Calculated properties

Compound	Symmetry	System	Theory	Remark	Spin-up minus spin-down p occupation in the atom's PAW sphere [electrons]
baddeleyite-type hafnium oxide	-	N_O–Nb_Hf complex, charge +1, spin 1/2, on the O site with 3 Hf at a mean 2.08 Å, about C1 symmetry, nucleus: O with 1 Nb at 1.92 Å and 2 Hf at 2.15 to 2.23 Å, 2.65 Å from the atom with the most spin	hybrid DFT (HSE06)	this charge is never the stable one	0.059
alpha-alumina	R-3c	Ga_Al–Zn_Al complex, charge +1, spin 1, about C1 symmetry, nucleus: O with 3 Al at 1.89 to 2.03 Å and 1 Zn at 2.23 Å, with the most spin	hybrid DFT (HSE06)	HSE06, which gave the structure, may spread the hole too far	0.510